DFT results

With HSE06 on r²SCAN geometries, we obtain for an O atom (neighbours Ga at 1.86 Å (which has 4 O), Ga at 1.96 Å (3 O), In at 2.14 Å (6 O); 2.28 Å from the defect) at an O vacancy (charge 0; the missing O was bonded to 3 Ga; nearest metals Ga at 1.2 Å, Ga at 1.7 Å, Ga at 3.0 Å, Zn at 3.1 Å and Ga at 3.5 Å) in amorphous multicomponent oxide with In, Ga and Zn cations in a mole ratio of 1:4:1 (remark: such values missed their lab check; a learned potential made the glass) a C_Q (e²qQ/h) of ¹⁷O of 5.71 MHz and an electric-field-gradient (EFG) asymmetry η of 0.62.
With LAK on r²SCAN geometries, we obtain for a Zn atom (bonded to 4 O; 3.88 Å from the defect) at an O vacancy with one H 2.2 Å away (charge -1; as H on metal; the missing O was bonded to 2 Ga and 1 Zn; the metals nearest to the vacant site are Ga at 1.6 Å, Ga at 1.6 Å, Zn at 2.1 Å, Ga at 3.2 Å and Zn at 3.4 Å) in InGaZnO4 (amorphous, quench rate = 3 K/ps) (remark: such values missed their lab check; a learned potential made the glass; metals trap two of the electrons, and in HSE06 such forms are almost never as stable as charge +1) an electric quadrupole interaction constant C_Q(⁶⁷Zn) of 36.1 MHz.
Calculations on the aqueous conversion of [Sc(C6H5O2)(H2O)6]²⁺ (pentagonal bipyramidal, singlet, ligand bound by 1 phenolic O, protonated at phenolic O) to [Sc(C6H5O2)(H2O)5]²⁺ (octahedral, singlet, ligand bound by 1 phenolic O, protonated at phenolic O) (balanced by liquid water; ligand, in any protonation state: catecholate) with ωB97M-V/SMD//B3LYP-D4 with no outer waters (remark: not checked against measurements) yield a ΔG⦵ at 25 °C of -8.1 kJ mol⁻¹.
Calculations on Ga adatom on free-standing 1L 1H-MoTe2 with one top-face Te atom exchanged for O with r²SCAN+rVV10 (remark: this method missed its lab check) yield an adsorption energy at the most stable site, relative to the isolated atom (positive = bound) of 2.18 eV, a transition-state energy relative to the isolated atom, for passage through the sheet of 0.34 eV, an energy at the most stable site relative to bulk Ga of 0.85 eV, a relative energy of the pass-through transition state (zero: Ga atom in its bulk) of 3.37 eV, a ΔE at the most stable site, relative to an adatom on the defect-free sheet of -0.79 eV and a relative energy of the pass-through transition state (zero: adatom on pristine sheet) of 1.72 eV.